Calculated properties

Si at the Σ5 symmetric tilt grain boundary on the (310) plane with [001] tilt axis in fcc Cu, most favorable segregation site, 1 solute per 0.81 nm² / r2SCAN / distance from the Si solute to the nearest Cu atom: 2.38 Å / Bader charge of the silicon solute: 0.09 e / site volume of the Si solute from Voronoi tessellation: 11.0 Å3